Formula, Space group, Theory, Compression modulus [GPa]
Bi1 O6 Pb1 Pt1, No. 149, HSE, 111